Formula & System & Theory & Remark & Stiffness coefficient C11 [GPa] & Stiffness coefficient C12 [GPa] & Stiffness coefficient C13 [GPa] & Stiffness coefficient C33 [GPa] & Stiffness coefficient C44 [GPa] \\
\hline
Zr-substituted wurtzite AlN (cation-site fraction 12.5%) with compensating cation vacancies (cation-site fraction 4.17%) & zero stress, one Al₄₀Zr₆N₄₈ special quasirandom structure (SQS), single-domain & r²SCAN+rVV10 & not checked against measurements & 336 & 141 & 112 & 270 & 105 \\